DFT results

Q: What does RPBE at r2SCAN's lattice give for C on O's site next to Ge on Si's site in alpha-quartz SiO2 [P3221] (charge 0, C1 symmetry)?
A: The d(C–Si) at the defect is 1.801 Å.